formula	space group	case	functional	average nearest-neighbour interatomic distance [Å]	film thickness (nucleus to nucleus) [Å]	minimum interatomic distance [Å]
BaPb3	R-3m	(0001) surface, 22.9 Å film	r2SCAN meta-GGA	3.372	20.28	3.174